DFT results

At the LAK ΔSCF on r2SCAN geometries level, a Zn atom (with a share of the trapped electrons; neighbours O at 2.00, 2.07 and 2.21 Å; nearest metal Zn at 2.49 Å; 4.1 Å from the defect) at interstitial H (charge -1; as a hydroxyl; nearest metals Ga at 2.4 Å, Zn at 2.5 Å, Zn at 2.5 Å, Zn at 2.9 Å and Ga at 3.1 Å) in reduced-density amorphous InGaZnO₄ (ρ = 5.53 g cm⁻³) (remark: not checked against measurements; a learned potential made the glass; it may ionize in a larger cell; metals trap two of the electrons, and in HSE06 such forms are almost never as stable as charge +1; includes a lasting rearrangement of the glass; without the cell's charged background, about 0.2 eV higher per unit of positive charge) shows a zinc 2p core-level binding energy minus its mean value in the film without defects of -0.07 eV.